With MACE-MPA-0 (machine-learned potential), we obtain for TmAgSe2 in P-42_1m a mean atomic volume of 24 Å^3/atom. With GW (G0W0@HSE06), we obtain for RbBa2TaO5 in Immm a calculated Eg (direct) of 5.127 eV. With HISS, we obtain for Rb3Na2I5 in Immm a mean atomic volume of 42 Å^3/atom. With hybrid DFT (HSE06), we obtain for ordered In0.25Al0.75As0.75P0.25 in Pm a calculated Eg (direct) of 1.952 eV. Calculations on SrCa2I6 in P-6 with DFT-PBEsol yield a Hill-averaged shear modulus GH of 7.52 GPa, a Young's modulus (Voigt–Reuss–Hill average) of 20.84 GPa, a highest phonon frequency at q = 0 for the cell used in the calculation of 151.0 cm^-1 and a ν (Hill average) of 0.385. Calculations on ordered SeIBr0.25Cl0.75 in P1 with rVV10 yield a calculated energy band gap of 0.5 eV. Calculations on SrRh2GeAs in Fmm2 with DFT-PBEsol yield a DOS near EF (about ±0.4 eV) of 0.563 states/eV per atom and a highest phonon frequency at q = 0 for the cell used in the calculation of 253.6 cm^-1. With DFT-PBEsol, we obtain for RbLi2YCl6 in R-3 (remark: doubtful) a me* of 2.00 m_0.